First-principles data

r2SCAN+rVV10 run on uncovered (0001) face of ruthenium, C atom (in C2H6N; bonded to 3 H and N; one of 2 alike) of reacted W(NtBu)2(NMe2)2 (split into C10H24N3W (on Ru) and C2H6N (on Ru)), coverage 0.63 per nm² (remark: other products may be lower) finished: shortest C–H bond length = 1.09 Å, distance from C to its farthest bonded H neighbor = 1.14 Å, bond distance R(C–N) = 1.43 Å, height relative to the topmost heavy atom of the surface before adsorption = 2.6 Å
DFT (r2SCAN) run on Ge-I, substitutional Sr finished: number of unpaired electrons in the 0 charge state = 0.0, number of unpaired electrons in the -1 charge state = 1, number of unpaired electrons in the -2 charge state = 0.0, local magnetic moment on the Sr atom in charge state -1, within its PAW sphere = 0.04 Bohr magnetons
CCSD(T)//ωB97X-D3(BJ) run on gas-phase dissociative electron attachment e⁻ + c-C4F6 → C4F5⁻ (SMILES F[C]1C(F)=C(F)C1(F)F) + F, parent molecule: hexafluorocyclobutene (remark: not checked against measurements) finished: thermochemical threshold Eth(0 K) = 2.76 eV
ωB97X-D3(BJ) run on gaseous InOCl⁺, doublet, cation of: chlorooxoindium finished: In–O separation = 1.933 Å, In–Cl separation = 2.190 Å, ∠Cl–In–O = 180 degrees
HSE06-D3(BJ)//r2SCAN+rVV10 run on α-cristobalite SiO2(101) with 4.9 single silanols per nm², etch step (*O)SiF3 + CF4(g) → *OCF3 + SiF4(g) (CF4 breaking the last Si-O back bond; once the site has reacted with 2 HF), 1.63 nm² cell finished: E_LUMO − E_vac of the slab (after the step, any gaseous product desorbed) = -1.33 eV
LAK on r2SCAN geometries run on P6₃mc phase of GaN with 1.39% of its gallium atoms replaced by beryllium (6.1×10²⁰ cm⁻³), periodic array of neutral dopants, at the undoped r2SCAN lattice, no spin-orbit coupling (remark: not checked against measurements) finished: impurity potential seen by holes 0.08 eV from EV at a crystal momentum transfer of 0.40 Å⁻¹ (rms matrix element × V_cell) = 46 eV Å³
DFT (r2SCAN) run on amorphous Ga2O3, O atom (bonded to 3 Ga; 3.66 Å from the defect) at interstitial H (charge -1; as H on metal; nearest metals Ga at 1.6 Å, Ga at 1.9 Å, Ga at 2.8 Å, Ga at 2.9 Å and Ga at 2.9 Å) (remark: not checked against measurements; a learned potential made the glass; usually not the lowest form at this charge; without the cell's charged background, about 0.2 eV higher per unit of positive charge; with the core hole its sign may differ) finished: initial-state oxygen 1s core-electron binding energy minus its mean value in the film without defects = -0.16 eV, O 1s binding energy shift in the initial-state approximation, relative to the same atom without the defect = -0.05 eV
r2SCAN+rVV10 run on TiI₄ adsorbed on the hydrogen-terminated Si₀.₅Ge₀.₅(100) surface with a (2×1) dimer reconstruction and a single H on each dimer atom, coverage 0.82 per nm², intact (remark: one random arrangement of the alloy) finished: closest-contact distance between adsorbate Ti and surface H atoms not bonded to each other = 3.20 Å, largest Δd(I-Ti) on adsorption = 0.006 Å
scalar-relativistic MP2 run on pair of neutral O and Ca atoms in vacuum, lowest electronic state found, head-on collision, by centre-of-mass energy (remark: not checked against measurements) finished: r_min at 3000 eV = 0.2175 Å
DFT (LDA) run on Si-doped wurtzite Al₀.₇₅Sc₀.₂₅N with Si on 18.8% of cation sites and charge-compensating vacancies on 6.25% of cation sites, stress-free, one quasi-random Al24Sc12Si9N48 cell, single domain (remark: the same calculation in r2SCAN+rVV10 missed its lab check) finished: d33 = 26.3 pm/V, d31 = -8.2 pm/V, d15 = -2.1 pm/V, piezoelectric strain coefficient d33,f of a laterally clamped film, along c = 16.08 pm/V
transition-state theory on r2SCAN+rVV10 run on single fluorine atom on the (110) face of tungsten (remark: this method missed its lab check on barriers; only a scale, as the barrier is under 3 kT) finished: single-path hopping rate in the most favorable direction at 25 °C = 9.7e+11 s⁻¹, single-path hopping rate in the most favorable direction at 100 °C = 1.2e+12 s⁻¹, single-path hopping rate in the most favorable direction at 250 °C = 1.5e+12 s⁻¹, single-path hopping rate in the most favorable direction at 400 °C = 1.7e+12 s⁻¹
r2SCAN + a Boltzmann size-effect model run on epsilon-Ti2N (P42/mnm), (101) top surface, current in that plane and perpendicular to [010], single crystal with fully diffuse surfaces (remark: not checked against measurements; its bulk resistivity comes from a calculation that missed its lab check) finished: resistivity at 295 K for a film thickness of 5 nm = 51.9 μΩ-cm, resistivity at 295 K for a film thickness of 10 nm = 41.1 μΩ-cm, resistivity at 295 K for a film thickness of 20 nm = 35.6 μΩ-cm
TASK run on C_i near the SiO₂/4H-SiC interface on the polar c-plane faces, 1.0 Å into the amorphous SiO2 from interface 1, the Si face, (0001), of 4H-SiC against SiO2, bonded to 1 H + 1 O + 1 Si at charge +2, bonded to 1 O + 3 Si at charge -2 (remark: one site in one model; shallow levels aren't counted; the defect moves or rebonds away from this site) finished: stable net charge throughout the forbidden gap of the 4H polytype of SiC = 0.00 e
CCSD(T)//ωB97X-D3(BJ) run on gas-phase EI fragmentation pathway CCl₃I + e⁻ → CCl₂I + Cl⁺ + 2e⁻ finished: thermochemical threshold Eth(0 K) = 15.76 eV
a collision-limit estimate on ωB97M-V//PBE0-D3(BJ) run on gas-phase reaction GeF → Ge + F (remark: not checked against measurements) finished: log10 of an upper bound on the high-pressure rate constant in s⁻¹ at 200 °C = -41.0, log10 of an upper bound on the high-pressure rate constant in s⁻¹ at 300 °C = -31.3, log10 of an upper bound on the high-pressure rate constant in s⁻¹ at 400 °C = -24.4
r2SCAN+rVV10 run on single Sn atom on unsupported monolayer hexagonal BN with a six-atom ring hole passivated by 6 H, one per rim atom, at the transition state for passing through finished: out-of-plane distance from the center plane of the sheet = 0.27 Å, atoms-in-molecules (AIM) charge on Sn = 0.47 e, Hirshfeld spin population of Sn, N↑ − N↓ = 0.00 Bohr magnetons, total spin moment M_tot = 0 Bohr magnetons, shortest Sn-H distance = 1.89 Å, shortest Sn-B distance = 2.29 Å